Calculated properties

1. amorphous 1:3:2 indium-gallium-zinc oxide, In atom (bonded to 5 O; 3.30 Å from the defect) at interstitial H (charge -1; as a hydroxyl; nearest metals Zn at 2.6 Å, Ga at 2.6 Å, Ga at 2.7 Å, In at 3.3 Å and In at 3.3 Å): r2SCAN meta-GGA (remark: such values missed their lab check, which had only other elements; a learned potential made the glass; metals trap two of the electrons, and in HSE06 such forms are almost never as stable as charge +1) ¹¹⁵In NMR quadrupolar coupling parameter C_Q -201 MHz, electric-field-gradient (EFG) asymmetry η 0.79
2. InGaZnO4 quenched into the amorphous state at 3 K ps⁻¹, In atom (bonded to 7 O; to 6 O without the defect; 2.84 Å from the defect) at interstitial H (charge -1; as a hydroxyl; nearest metals Ga at 2.4 Å, Zn at 2.5 Å, Zn at 2.6 Å, In at 2.7 Å and In at 2.8 Å): LAK on r2SCAN geometries (remark: such values missed their lab check, which had only other elements; a learned potential made the glass; metals trap two of the electrons, and in HSE06 such forms are almost never as stable as charge +1; includes a lasting rearrangement of the glass) ¹¹⁵In NMR quadrupolar coupling parameter C_Q 186 MHz
3. amorphous In-Ga-Zn oxide (In:Ga:Zn = 4:2:3), In atom (bonded to 5 O; 3.98 Å from the defect) at interstitial H (charge +1; as a hydroxyl; nearest metals Ga at 2.3 Å, Zn at 2.4 Å, Ga at 2.8 Å, In at 3.1 Å and Zn at 3.2 Å): HSE06 on r2SCAN geometries (remark: such values missed their lab check, which had only other elements; a learned potential made the glass) ¹¹⁵In NMR quadrupolar coupling parameter C_Q 169 MHz
4. amorphous In-Ga-Zn oxide (In:Ga:Zn = 3:1:1), In atom (neighbours O at 2.10, 2.11, 2.20 and 2.21 Å; H at 1.82 Å; nearest metal In at 3.24 Å; 1.82 Å from the defect) at an O vacancy holding one H (charge +1; as H on metal; the missing O was bonded to 1 In and 3 Zn; nearest metals Zn at 2.0 Å, Zn at 2.1 Å, Zn at 2.4 Å, In at 2.5 Å and In at 3.0 Å): r2SCAN meta-GGA (remark: such values missed their lab check, which had only other elements; a learned potential made the glass) ¹¹⁵In NMR quadrupolar coupling parameter C_Q -118 MHz, electric-field-gradient (EFG) asymmetry η 0.70
5. amorphous 10:1:1 indium-gallium-zinc oxide, In atom (bonded to 6 O; 3.63 Å from the defect) at an O vacancy (charge 0; the missing O was bonded to 3 In; nearest metals In at 1.8 Å, In at 1.8 Å, In at 3.0 Å, In at 3.2 Å and In at 3.5 Å): HSE06 on r2SCAN geometries (remark: such values missed their lab check, which had only other elements; a learned potential made the glass) ¹¹⁵In NMR quadrupolar coupling parameter C_Q 124 MHz
6. amorphous In-Ga oxide (In:Ga = 3:1), In atom (bonded to 5 O; 3.31 Å from the defect) at an O vacancy holding two H (charge 0; as two H on metals; the missing O was bonded to 2 In and 2 Ga; nearest metals Ga at 2.1 Å, In at 2.1 Å, Ga at 2.2 Å, In at 2.5 Å and Ga at 3.3 Å): LAK on r2SCAN geometries (remark: such values missed their lab check, which had only other elements; a learned potential made the glass) ¹¹⁵In NMR quadrupolar coupling parameter C_Q -228 MHz
7. amorphous oxide of In and Ga in the atomic ratio 1:1, In atom (bonded to 6 O; 4.00 Å from the defect) at interstitial H (charge -1; as H on metal; nearest metals Ga at 1.7 Å, In at 2.0 Å, Ga at 3.3 Å, In at 3.3 Å and In at 3.4 Å): HSE06 on r2SCAN geometries (remark: such values missed their lab check, which had only other elements; a learned potential made the glass; usually not the lowest form at this charge) ¹¹⁵In NMR quadrupolar coupling parameter C_Q -90 MHz
8. amorphous 1:1:2 indium-gallium-zinc oxide, In atom (neighbours O at 2.05, 2.07, 2.17, 2.27 and 2.42 Å; nearest metal Zn at 3.10 Å; 3.54 Å from the defect) at an O vacancy (charge +2; the missing O was bonded to 1 In, 1 Ga and 2 Zn; nearest metals Zn at 1.8 Å, In at 2.3 Å, Zn at 2.5 Å, Zn at 3.0 Å and Ga at 3.1 Å): LAK on r2SCAN geometries (remark: such values missed their lab check, which had only other elements; a learned potential made the glass; includes a lasting rearrangement of the glass; the sign means little, as η is near 1) ¹¹⁵In NMR quadrupolar coupling parameter C_Q -377 MHz, electric-field-gradient (EFG) asymmetry η 0.92
9. amorphous oxide of In and Zn in the atomic ratio 2:1, In atom (bonded to 5 O; 3.55 Å from the defect) at an O vacancy holding one H (charge +1; as H on metal; the missing O was bonded to 3 In; nearest metals In at 1.8 Å, In at 2.1 Å, In at 3.5 Å, In at 3.6 Å and In at 3.6 Å): HSE06 on r2SCAN geometries (remark: such values missed their lab check, which had only other elements; a learned potential made the glass; includes a lasting rearrangement of the glass; the sign means little, as η is near 1) ¹¹⁵In NMR quadrupolar coupling parameter C_Q 185 MHz
10. amorphous oxide of In and Ga in the atomic ratio 1:2, In atom (bonded to 6 O; 3.98 Å from the defect) at interstitial H (charge +1; as a hydroxyl; nearest metals Ga at 2.3 Å, In at 2.5 Å, Ga at 2.7 Å, Ga at 2.8 Å and In at 3.1 Å): r2SCAN meta-GGA (remark: such values missed their lab check, which had only other elements; a learned potential made the glass) ¹¹⁵In NMR quadrupolar coupling parameter C_Q -359 MHz, electric-field-gradient (EFG) asymmetry η 0.77
11. amorphous oxide of In and Zn in the atomic ratio 1:1, In atom (bonded to 5 O; to 6 O without the defect; 2.31 Å from the defect) at an O vacancy (charge 0; the missing O was bonded to 1 In and 3 Zn; nearest metals Zn at 1.4 Å, Zn at 1.8 Å, Zn at 1.9 Å, In at 2.3 Å and Zn at 3.0 Å): LAK on r2SCAN geometries (remark: such values missed their lab check, which had only other elements; a learned potential made the glass; the sign means little, as η is near 1) ¹¹⁵In NMR quadrupolar coupling parameter C_Q 161 MHz
12. amorphous 2:2:1 indium-gallium-zinc oxide, In atom (bonded to 6 O; 2.65 Å from the defect) at interstitial H (charge +1; as a hydroxyl; nearest metals Zn at 2.4 Å, In at 2.6 Å, In at 2.7 Å, Zn at 2.8 Å and Ga at 2.9 Å): HSE06 on r2SCAN geometries (remark: such values missed their lab check, which had only other elements; a learned potential made the glass) ¹¹⁵In NMR quadrupolar coupling parameter C_Q -259 MHz
13. amorphous 5:1:6 indium-gallium-zinc oxide, In atom (bonded to 6 O at 2.09 to 2.60 Å), quenched structure 1, no defects: r2SCAN with semicore states (remark: such values missed their lab check, which had only other elements; a learned potential made the glass) ¹¹⁵In NMR quadrupolar coupling parameter C_Q 238 MHz
14. amorphous In-Ga-Zn oxide (In:Ga:Zn = 4:1:1), In atom (neighbours O at 2.04, 2.12, 2.12 and 2.31 Å; H at 1.87 Å; nearest metal Zn at 3.19 Å; 1.87 Å from the defect) at an O vacancy holding one H (charge +1; as H on metal; the missing O was bonded to 3 In and 1 Zn; nearest metals In at 2.0 Å, In at 2.2 Å, Zn at 2.3 Å, In at 2.4 Å and Zn at 3.2 Å): r2SCAN meta-GGA (remark: such values missed their lab check, which had only other elements; a learned potential made the glass) ¹¹⁵In NMR quadrupolar coupling parameter C_Q -143 MHz, electric-field-gradient (EFG) asymmetry η 0.61
15. amorphous In-Zn oxide (In:Zn = 1:3), In atom (bonded to 5 O; 2.89 Å from the defect) at interstitial H (charge -1; as a hydroxyl; nearest metals Zn at 2.4 Å, Zn at 2.5 Å, Zn at 2.6 Å, Zn at 2.6 Å and Zn at 2.7 Å): r2SCAN meta-GGA (remark: such values missed their lab check, which had only other elements; a learned potential made the glass; it may ionize in a larger cell; metals trap two of the electrons, and in HSE06 such forms are almost never as stable as charge +1; the sign means little, as η is near 1) ¹¹⁵In NMR quadrupolar coupling parameter C_Q 88 MHz, electric-field-gradient (EFG) asymmetry η 0.94
16. amorphous 1:1:4 indium-gallium-zinc oxide, In atom (bonded to 6 O; 3.64 Å from the defect) at an O vacancy holding one H (charge +1; as H on metal; the missing O was bonded to 1 Ga and 2 Zn; nearest metals Zn at 1.9 Å, Ga at 1.9 Å, Zn at 2.3 Å, Zn at 3.5 Å and In at 3.6 Å): HSE06 on r2SCAN geometries (remark: such values missed their lab check, which had only other elements; a learned potential made the glass) ¹¹⁵In NMR quadrupolar coupling parameter C_Q -162 MHz
17. In2O3 (amorphous), In atom (bonded to 6 O at 2.11 to 2.36 Å), quenched structure 2, no defects: HSE06 on r2SCAN geometries (remark: such values missed their lab check, which had only other elements; a learned potential made the glass) ¹¹⁵In NMR quadrupolar coupling parameter C_Q -150 MHz
18. amorphous oxide of In and Zn in the atomic ratio 1:2, In atom (bonded to 5 O; to 6 O without the defect; 2.38 Å from the defect) at an O vacancy (charge +2; the missing O was bonded to 1 In and 3 Zn; nearest metals Zn at 2.0 Å, Zn at 2.2 Å, In at 2.4 Å, Zn at 2.7 Å and Zn at 3.3 Å): r2SCAN meta-GGA (remark: such values missed their lab check, which had only other elements; a learned potential made the glass; includes a lasting rearrangement of the glass) ¹¹⁵In NMR quadrupolar coupling parameter C_Q 289 MHz, electric-field-gradient (EFG) asymmetry η 0.68
19. amorphous 3:1:2 indium-gallium-zinc oxide, In atom (bonded to 5 O; 3.09 Å from the defect) at interstitial H (charge -1; as H on metal; nearest metals In at 1.7 Å, In at 3.1 Å, In at 3.3 Å, Ga at 3.6 Å and Zn at 3.7 Å): LAK on r2SCAN geometries (remark: such values missed their lab check, which had only other elements; a learned potential made the glass; usually not the lowest form at this charge) ¹¹⁵In NMR quadrupolar coupling parameter C_Q -224 MHz
20. amorphous 2:1:2 indium-gallium-zinc oxide, In atom (bonded to 5 O and 1 H; to 6 O without the defect; 2.30 Å from the defect) at an O vacancy holding two H (charge +2; as one H on metal and a hydroxyl; the missing O was bonded to 3 In and 1 Ga; nearest metals Ga at 1.8 Å, In at 2.3 Å, In at 2.5 Å, In at 2.5 Å and Ga at 3.6 Å): HSE06 on r2SCAN geometries (remark: such values missed their lab check, which had only other elements; a learned potential made the glass) ¹¹⁵In NMR quadrupolar coupling parameter C_Q 107 MHz
21. amorphous 5:1:3 indium-gallium-zinc oxide, In atom (bonded to 6 O; 3.02 Å from the defect) at interstitial H (charge -1; as a hydroxyl; nearest metals Zn at 2.3 Å, Zn at 2.6 Å, Zn at 2.6 Å, In at 2.7 Å and Ga at 3.0 Å): r2SCAN meta-GGA (remark: such values missed their lab check, which had only other elements; a learned potential made the glass; it may ionize in a larger cell; metals trap two of the electrons, and in HSE06 such forms are almost never as stable as charge +1) ¹¹⁵In NMR quadrupolar coupling parameter C_Q -82 MHz, electric-field-gradient (EFG) asymmetry η 0.38
22. amorphous 2:1:1 indium-gallium-zinc oxide, In atom (bonded to 6 O; to 5 O without the defect; 2.89 Å from the defect) at interstitial H (charge -1; as H on metal; nearest metals In at 1.9 Å, In at 1.9 Å, In at 2.9 Å, Zn at 3.3 Å and Ga at 3.4 Å): r2SCAN meta-GGA (remark: such values missed their lab check, which had only other elements; a learned potential made the glass; usually not the lowest form at this charge) ¹¹⁵In NMR quadrupolar coupling parameter C_Q 266 MHz, electric-field-gradient (EFG) asymmetry η 0.76
23. amorphous 2:1:3 indium-gallium-zinc oxide, In atom (bonded to 5 O; 3.95 Å from the defect) at an O vacancy (charge +2; the missing O was bonded to 1 In, 1 Ga and 2 Zn; nearest metals Zn at 1.8 Å, In at 2.1 Å, Zn at 2.5 Å, Ga at 2.7 Å and Zn at 3.1 Å): LAK on r2SCAN geometries (remark: such values missed their lab check, which had only other elements; a learned potential made the glass; includes a lasting rearrangement of the glass) ¹¹⁵In NMR quadrupolar coupling parameter C_Q -107 MHz